Computed values

## ZrWS<sub>5</sub> in Cmcm, #63
r2SCAN+rVV10 results
formation energy: -0.94 eV per atom

## CuAl2-type iron digermanide
DFT-r2SCAN results
shear modulus: 88 GPa
Young's modulus: 212 GPa

## TiTeF<sub>8</sub> in P2<sub>1</sub>, #4
r2SCAN+rVV10 results
density: 3.84 g/cm³
energy above competing phases: 17 meV/atom
cohesive energy: 4.40 eV/atom

## V<sub>3</sub>BC<sub>2</sub> in C2, #5, ISPIN = 1
DFT-r2SCAN results
volume: 9.3 Å³ per atom